First-principles data

crystal	symmetry	case	method	remark	result
rock-salt TiN	Fm-3m	O substituting for N, 1 in 16	PBEsol	-	substitution energy -1.57 eV
ordered Sc₀.₆Ga₀.₄N(110)	I4/mmm, tetragonal	6.6 Å thick film	PBE	doubtful: it includes the strain energy of another functional's geometry	surface energy 0.99 J/m²
thortveitite-type Cd₂As₂O₇	C2/m, monoclinic	-	PBE	-	shortest distance between two atoms 1.708 Å
α-GeTe	R3m	(11-20) surface, 10.4 Å film	PBE	-	calculated smallest direct gap 0.632 eV
O3-MoLiO₂(112̄0)	-	4.1 Å thick film	revPBE	-	work function 2.66 eV
Ti5Al2C3	R-3m	neutral Ti vacancy (site 1 of 3), 40-atom cell	PBEsol	-	density of states within about 0.4 eV of the Fermi level 0.399 states/eV per atom
Al₂GaScP₄	P4/mmm, tetragonal	-	SevenNet-0 (machine-learned potential)	-	volume 17.2 Å³ per atom
β-ZnP₂(001)	P2₁/c, monoclinic	7.4 Å thick film	PBE	-	surface energy 0.68 J/m²